* selenium monosulfide (SeS) in P3221, trigonal: DFT (r2SCAN) net magnetization 0.00 μB/atom